| Compound | System | Theory | Remark | Defect-induced initial-state S 2p core-level shift for one atom 3.1 Å from the defect center [eV] | Defect-induced initial-state O 1s core-level shift for one atom 3.2 Å from the defect center [eV] | Defect-induced initial-state O 1s core-level shift for one atom 3.3 Å from the defect center [eV] | Defect-induced initial-state S 2p core-level shift for one atom 3.3 Å from the defect center [eV] | Defect-induced initial-state S 2p core-level shift for one atom 3.4 Å from the defect center [eV] | Defect-induced initial-state O 1s core-level shift for one atom 3.4 Å from the defect center [eV] |
|---|---|---|---|---|---|---|---|---|---|
| single-layer MoS2 with an amorphous HfO2 overlayer | O dangling bond (backed by two Hf) (charge -1; 1.2 Å into the amorphous HfO2 from the interface; nearest its centre are O at 0.0 Å, Hf at 1.9 Å and Hf at 2.0 Å) in a stack | PBEsol on HSE06+D3(BJ) geometries | atoms' shifts narrowly missed their lab check; one small model of the interface | -0.19 | -0.21 | -0.25 | -0.10 | -0.11 | -0.02 |